Simulation summary

Q: What does r2SCAN molecular dynamics give for the recoil ejection of SiH from the surface of Si(111), with one H on each top Si atom, then modified (added H: 1.7 per nm²) (9.896 eV center-of-mass recoil of SiH along the outward normal, with its Si atom 1.50 Å below the highest atom and 3 Si-Si bonds to the substrate, cell area 1.15 nm², T = 0 K, one trajectory)?
A: The SiH center-of-mass kinetic energy along the surface normal at 6.73 fs is 9.09 eV, the SiH center-of-mass kinetic energy along the surface normal at 13.92 fs is 6.90 eV, the SiH center-of-mass kinetic energy along the surface normal at 22.43 fs is 4.30 eV, the SiH center-of-mass kinetic energy along the surface normal at 33.52 fs is 2.09 eV, the SiH center-of-mass kinetic energy along the surface normal at 47.79 fs is 0.99 eV and the SiH center-of-mass kinetic energy along the surface normal at 70.28 fs is 0.61 eV.